| crystal | space group | system | theory | remark | surface energy γ [J/m^2] |
|---|---|---|---|---|---|
| trigonal ordered Cd0.5Hg0.5S0.5Se0.5 | P3m1, No. 156 | (11-20) face, t_film = 10.6 Å | DFT-PBEsol | - | 0.25 |
| RbKN4 | C2/m | (010) surface, 8.9 Å film | DFT-r2SCAN | - | 0.30 |
| orthorhombic WPd4Au | Pmmm, No. 47 | (110) face, t_film = 6.8 Å | SevenNet-0 (machine-learned potential) | - | 1.65 |
| tetragonal Ti2Co2Cu | P4/mbm, No. 127 | (100) face, t_film = 10.0 Å | r²SCAN+rVV10 | - | 2.64 |
| tetragonal CaAgAsO4 | I-4, No. 82 | (100) face, t_film = 5.6 Å | DFT-r2SCAN | doubtful: it includes the strain energy of another functional's geometry | 0.40 |
| tetragonal KLi2F3 | I4/mmm, No. 139 | (100) face, t_film = 3.8 Å | DFT-PBEsol | - | 0.41 |
| tetragonal Fr2SnI4 | I4/mmm, No. 139 | (001) face, t_film = 9.6 Å | HSE12s | doubtful: it includes the strain energy of another functional's geometry | 0.06 |
| Nb2Co2In | P4/mbm | (100) surface, 3.5 Å film | MS0 | doubtful: it includes the strain energy of another functional's geometry | 1.94 |
| RhPt8Al2 | C2/m | (001) surface, 11.8 Å film | DFT-r2SCAN | - | 1.89 |
| tetragonal LaPt2SnP | P4/nmm, No. 129 | (110) face, t_film = 8.9 Å | DFT-HSE06 | doubtful: it includes the strain energy of another functional's geometry | 0.98 |
| tetragonal Ni2AgCuIn8 | P422, No. 89 | (110) face, t_film = 9.3 Å | MACE-MPA-0 (machine-learned potential) | - | 0.53 |
| trigonal BaCoO2 | P3121, No. 152 | (10-10) face, t_film = 11.5 Å | GAM | doubtful: it includes the strain energy of another functional's geometry | 0.58 |
| tetragonal ordered In0.2Al0.8N | I-4, No. 82 | (100) face, t_film = 7.1 Å | DFT (LDA) | doubtful: it includes the strain energy of another functional's geometry | 3.63 |
| orthorhombic La3AlO | Cmcm, No. 63 | (100) face, t_film = 5.7 Å | DFT-r2SCAN | - | 0.89 |
| tetragonal CoCu2Al2 | I4mm, No. 107 | (110) face, t_film = 8.4 Å | DFT-HSE06 | doubtful: it includes the strain energy of another functional's geometry | 1.02 |
| tetragonal BaAgGaGe2 | I-4m2, No. 119 | (100) face, t_film = 4.6 Å | DFT-PBEsol | - | 0.76 |
| tetragonal MoPtNi2 | I-4m2, No. 119 | (100) face, t_film = 5.4 Å | DFT-PBEsol | - | 2.92 |
| hexagonal TiCo6Sn6 | P6/mmm, No. 191 | (10-11) face, t_film = 12.0 Å | BEEF-vdW | doubtful: it includes the strain energy of another functional's geometry | 1.12 |
| MnP-type WP | Pnma, No. 62 | (010) face, t_film = 9.7 Å | DFT-HSE06 | doubtful: it includes the strain energy of another functional's geometry | 2.26 |
| rhombohedral Ca4Zn2Al | R-3m, No. 166 | (0001) face, t_film = 8.4 Å | DFT-r2SCAN | - | 0.44 |
| trigonal RaCd2As2 | P-3m1, No. 164 | (11-20) face, t_film = 4.5 Å | PET-MAD-S 1.6 (machine-learned potential) | - | 0.53 |
| monoclinic PdNi2Ge2 | Pm, No. 6 | (010) face, t_film = 12.9 Å | DFT-r2SCAN | - | 1.46 |
| LaIrAl | Pnma | (010) surface, 8.5 Å film | DFT-PBEsol | - | 1.33 |
| Ta2Nb2Ru | I4/mmm | (101) surface, 9.4 Å film | DFT-HSE06 | doubtful: it includes the strain energy of another functional's geometry | 2.97 |
| trigonal Pd7Ag2 | P-31m, No. 162 | (10-10) face, t_film = 8.3 Å | DFT-r2SCAN | - | 1.59 |
| tetragonal CaRhSi | P4/nmm, No. 129 | (100) face, t_film = 10.2 Å | DFT-r2SCAN | - | 1.22 |
| tetragonal TlGaSe2 | I4/mcm, No. 140 | (100) face, t_film = 15.9 Å | SevenNet-0 (machine-learned potential) | - | 0.09 |
| monoclinic WIrRh | P21/m, No. 11 | (010) face, t_film = 6.5 Å | DFT-r2SCAN | - | 2.79 |
| trigonal CoAuAgSn2 | P3m1, No. 156 | (11-20) face, t_film = 4.3 Å | DFT-r2SCAN | doubtful: the cells may differ in a second way, such as a distortion that only some of them made, so their differences needn't come from the stated change | 0.53 |
| PdCu3 | P63/mmc | (0001) surface, 8.4 Å film | DFT-PBEsol | - | 1.65 |
| orthorhombic CrAs2 | Cmc21, No. 36 | (100) face, t_film = 9.1 Å | DFT-r2SCAN | - | 0.58 |
| tetragonal YCoSb2 | P4/nmm, No. 129 | (100) face, t_film = 8.5 Å | DFT-HSE06 | doubtful: it includes the strain energy of another functional's geometry | 0.94 |